Mn2CoFe3 (space group P-3m1) | PBEsol | energy of mixing from CoFe and MnFe in the Pm-3m structure: 49.38 meV/atom